DFT results

h-BN [P63/mmc], C on B's site next to Mg on B's site, at the measured lattice, charge +1, C1 symmetry
functional: RPBE
bond length C-N (the shortest at the defect): 1.312 Å

clean (10-10)-oriented AlN surface, C atom (in C10H24N3W; bonded to N and 3 C; one of 2 alike) of reacted W(NtBu)2(NMe2)2 (split into C10H24N3W (on Al and N) and C2H6N (on Al)), adsorption density 0.59 nm⁻²
functional: r²SCAN+rVV10
remark: other products may be lower
bond length C-N: 1.48 Å
shortest bond length C-C: 1.52 Å
longest bond length C-C: 1.54 Å
height above the adsorbate-free surface's top heavy atom: 3.0 Å

2H-tungsten(IV) sulfide [P6$_{3}$/mmc], nitrogen–carbon complex (NS–CS), 2H stacking, experimental cell dimensions, defect charge -1, trigonal C3v configuration
functional: RPBE
bond length C-N (at the defect): 1.697 Å